First-principles data

At the r2SCAN+rVV10 level, the etch step (*O)3Si(CH3) + HF(g) + H2O(g) → (*O)3SiF + CH4(g) + H2O(g) (HF replacing CH3, with H2O as the proton's relay) on α-cristobalite SiO2(101) with 4.9 single silanols per nm² (1.63 nm² cell) shows an E_coads(with ZPE) − E_coads(without ZPE) for both molecules before reaction of 0.19 eV. According to r²SCAN, an O atom (bonded to 2 Ga and 1 Zn; 3.69 Å from the defect) at interstitial H (charge +1; as a hydroxyl; nearest metals Zn at 2.5 Å, Zn at 2.6 Å, Zn at 2.6 Å, Zn at 2.7 Å and Zn at 2.7 Å) in amorphous Ga-Zn oxide (Ga:Zn = 1:5) (remark: not checked against measurements; a learned potential made the glass; includes a lasting rearrangement of the glass; without the cell's charged background, about 0.2 eV higher per unit of positive charge; with the core hole its sign may differ) has an initial-state O 1s binding energy relative to the average for oxygen in the defect-free film of 0.42 eV and an initial-state contribution to the O 1s binding energy shift, referenced to the same atom with no defect present of 0.13 eV.